Simulation summary

| Compound | Space group | Functional | Result |
|---|---|---|---|
| tin antimonide Sn₂Sb | No. 164 | r²SCAN | resistivity at 300 K of a square wire 8 nm wide in r2SCAN 26.3 μΩ cm |
| scandium gallium aluminum germanide Sc₃Ga₂Al₆Ge | No. 12 | r²SCAN | phonon-limited resistivity at 300 K along the best direction in r2SCAN 12.80 μΩ cm; ratio of the highest to the lowest resistivity by direction in r2SCAN 1.17; phonon-limited resistivity at 77 K by Ziman's formula in r2SCAN 1.62 μΩ cm; rise of the phonon-limited resistivity with temperature at 300 K in r2SCAN 0.384 % per K; Drude lifetime of the electrons at 300 K in r2SCAN 11.6 fs; plasma energy in r2SCAN 5.52 eV |
| KV3Si2O9 | P63/mmc | r²SCAN+U | magnetic moment 0.00 μB/atom |
| RbKSnSi₃As₆ | No. 15 | r²SCAN | magnetic moment 0.00 μB/atom |